First-principles data

Task: estimate the rMS-RPBEl result for N replacing C (N_C) (next to 6 V) in VTaCSi in P-3m1, no. 164 (1 out of 8).
Answer: ΔE_sub -0.53 eV

Q: What does vdW-DF-cx give for P replacing C (P_C) in Hf2ZnC in P63/mmc, no. 194 (1 out of 8) (remark: doubtful: it includes the strain energy of another functional's geometry)?
A: The ΔE_sub is 0.71 eV.

Task: estimate the r2SCAN+D4 result for Zn replacing Al (Zn_Al) in AlBP2 in Pmn21, no. 31 (1 out of 8).
Answer: ΔE_sub 0.84 eV

Task: estimate the r2SCAN+D4 result for As replacing N (As_N) in Ga3AlN3P in R3m, no. 160 (1 out of 12).
Answer: ΔE_sub 1.40 eV